- Fe₃Ni₅ in R-3m, +0.8% isotropic strain within the (0001) plane: r²SCAN average volume per atom 11.1 Å³/atom
- Ba2LuRuO6 in Fm-3m, started as P-1: SOGGA (remark: not the ground state) heat of formation -2.53 eV per atom
- Ni₂Pd₂Au₃In₂ in P1, P1 ordering: GGA-PBEsol density of electronic states g(E) within roughly 0.4 eV on either side of the Fermi level 0.520 states/eV per atom, configurational energy (Cm ordering taken as zero) -9.786 meV atom⁻¹
- Mn₄GaIn in Cmmm: GGA-PBEsol calculated band gap E_g 0.00 eV